## GaAl7N8 in Cm, substitutional bismuth on the aluminum site, ordered alloy, 4-fold N-coordinated 4b site, mean host bond length 1.89 Å, pure-element chemical potentials
DFT-HSE06 results
remark: not checked against measurements
formation energy at the VBM for charge state -2: 17.37 eV

## dissociation of adsorbed SiH3N(CH3)2 into adsorbed SiH2N(CH3)2 and H on Co/Si-terminated CoSi(100) with 8.5 preadsorbed Cl atoms per nm², surface cell area 1.17 nm²
optB88-vdW//rev-vdW-DF2 results
remark: the same calculation in rev-vdW-DF2 missed its lab check on clean surfaces' barriers; the surface itself rearranges; the layer rearranges into a higher form than its reference, and a lower one may exist
forward activation barrier from the adsorbed reactant: 0.97 eV

## subsurface F_i beneath Si/Ti-terminated TiSi(210), axes b < c < a, the most weakly bound atom of an adsorbed layer of 5.1 F atoms/nm² (5 per cell), with the others left on the surface, most stable site up to 2.15 Å deep
rev-vdW-DF2 results
largest shift in a host atom's position caused by all fluorine atoms in the cell: 0.77 Å
elastic energy stored in the cell's host lattice by all its fluorine atoms: 3.22 eV

## wurtzite AlN in P63mc, Ti on Al's site next to Zr on Al's site, charge 0, spin 1, about Cs symmetry, nucleus: Al with 4 N at 1.88 to 1.92 Å, 3.0 Å from the atom with the most spin
PBEsol on HSE06 geometries results
remark: the ground state is unsure; the isotropic part lacks core polarization
isotropic hyperfine parameter a for ²⁷Al: 8.74 MHz
axial part b of the aluminum-27 hyperfine interaction (A∥ = A_iso + 2b): 0.40 MHz

## HfO2(-111) (monoclinic, hydroxylated, 2.3 terminal OH nm⁻² + 2.3 bridging OH nm⁻²), surface Hf atom (bonded to 6 O, and to N of the adsorbate; 1.5 Å below the adsorbate-free surface's top heavy atom) beside the adsorbed product of the step O-H* + SiH2(NEt2)2 → O-SiH2(NEt2)* + HNEt2, coverage 0.76 × 10¹⁴ cm⁻²
PBEsol ΔSCF on r2SCAN+rVV10 geometries results
remark: its lab check passed, but had no case like this; its calibration, in a metal, may not carry over; the product may have lower forms; less sure for a transition metal in a compound
Hf 4f7/2 core-level binding energy (CLBE, from the surface's pre-adsorption vacuum level, aligned to one measured peak): 21.15 eV

## reaction Al(EtCp)I* → AlI* + (EtCp)* on Al-terminated Ni2Al3(10-11)
r2SCAN+rVV10//rev-vdW-DF2 results
remark: this method puts whole depositions too far uphill
energy change of the surface reaction, each species adsorbed on its own: -0.56 eV

## polar o-HfO2 co-doped on the cation sublattice with Mg (3.12%) and W (3.12%), stress-free, single Hf30MgWO64 special quasirandom structure, collective polarization reversal through the Pbcm intermediate with oxygen crossing the cation planes
DFT (LDA) results
remark: the same calculation in r2SCAN+rVV10 missed its lab check; real films switch at far lower fields
intrinsic coercive field from max. dE/dP along the path, forward switching: 19.4 MV/cm
homogeneous-switching coercive field from the path's steepest slope, backward: 20.4 MV/cm

## O2-based thermal ALD of iridium from [Ir(η⁵-C5H5)(1,5-COD)] on Ir(100), doses: 10 Pa for 2 s then 100 Pa for 10 s, with 5 s purges, cod: 1,5-cyclooctadiene
a mean-field microkinetic model on rev-vdW-DF2 (worse than guessing on published processes) results
remark: this model missed its lab check; the model has no sink for the precursor's carbon, so any that stays limits growth; rests on which adsorbates are assumed to crowd each other; the precursor may go on decomposing, so the real window may end far lower; the film may be impure
T_min of the ALD window (scan range 50–400 °C): 225 °C

## gas-phase reaction RhF6 + CH3SH → Rh(CH3S)F5 + HF
ωB97X-D3(BJ) results
Rh–F bond distance (reacting bond, first reactant): 1.81 Å
BO_Mayer(Rh–F) of the reacting bond in reactant 1: 0.90
first reactant's Hirshfeld charge on rhodium: 1.05 e
r(H-S) for the reacting bond of reactant 2: 1.34 Å
Mayer bond order of the reacting H-S bond in the second reactant: 0.98

## wurtzite beryllium oxide, H interstitial paired with a substitutional B impurity at the Be site (H_i–B_Be), charge 0, Cs symmetry, local vibrational mode: the 3rd highest of 3, a bend or wag of H across its bond to B
RPBE at r2SCAN's lattice results
vibrational frequency in the harmonic approximation: 1633 1/cm

## GaN:Sc (P63mc, [Sc] = 2.7×10²¹ cm⁻³, 6.25% of Ga sites), periodically repeated neutral dopants, lattice constants fixed at the undoped r2SCAN values, no SOC
TASK on r2SCAN geometries results
remark: not checked against measurements
mean position above Ev of the Sc d level in the conduction band: 5.78 eV
Sc d-band minimum in the conduction band (relative to EV): 5.23 eV
high-energy edge of the scandium d level in the conduction band, measured from the top of the valence band: 6.93 eV
Sc d-level occupancy (level in the CB): 0.0 %
Sc contribution to the Sc d-derived level in the conduction band: 55 %

## reaction TaCp(NH)* → Ta(Cp)* + NH* on N-terminated ε-TaN(10-11)
harmonic transition-state theory on rev-vdW-DF2 results
remark: this method missed its lab check on barriers; no saddle was found on the path
log10 of the rate constant of the forward reaction in s⁻¹ at 200 °C: 8.1
log10 of the rate constant of the forward reaction in s⁻¹ at 300 °C: 9.1
log10 of the rate constant of the forward reaction in s⁻¹ at 400 °C: 9.9
common logarithm of the rate constant of the back reaction in s⁻¹ per site, at 300 °C and unit coverages: 9.2

## bare (-111) surface of monoclinic ZrO2, C atom (in C2H6N; bonded to 3 H and N; C-N 1.43 Å) of the adsorbed product of the step Hf(NMe2)3* → Hf(NMe2)2* + NMe2* (earlier: Hf(NMe2)4 dissociates at its bond to NMe2), coverage 0.75 × 10¹⁴ cm⁻²
PBEsol ΔSCF on r2SCAN+rVV10 geometries results
remark: not checked against measurements; the product may have lower forms
core-level shift of C 1s, referenced to C bonded to 3 H and N in isolated Hf(NMe2)4, mean of 8 such atoms: 0.14 eV

## a regular Si atom (as a self-trapping site) near the interface of SiO2 on Si(001) (model 2), 2.2 Å into the amorphous SiO2 from interface 2, at a site bonded to 4 O
DFT-r2SCAN results
remark: one site in one model; shallow levels aren't counted
stable charge q for EV ≤ EF ≤ EC of Si: 0.00 e

## amorphous Ga-Zn oxide (Ga:Zn = 1:1), O atom (bonded to 3 Ga; 3.98 Å from the defect) at interstitial H (charge -1; as H on metal; nearest metals Zn at 1.6 Å, Zn at 1.7 Å, Ga at 3.2 Å, Ga at 3.2 Å and Ga at 3.5 Å)
LAK on r2SCAN geometries results
remark: such values missed their lab check; a learned potential made the glass; usually not the lowest form at this charge; includes a lasting rearrangement of the glass
oxygen-17 quadrupolar coupling C_Q: 4.95 MHz

## a shorted capacitor of polar (Pca21) HfO2 (001) between N-ended NbN(111) electrodes, 8 cation planes thick, rock-salt NbN strained to fit the film, abrupt single-domain model, polarization counted from cubic fluorite
PBEsol on r2SCAN+rVV10 geometries results
remark: not checked against measurements; an electrode reconstructed
electric field across the film thickness (negative when opposing the polarisation): 7.7 MV/cm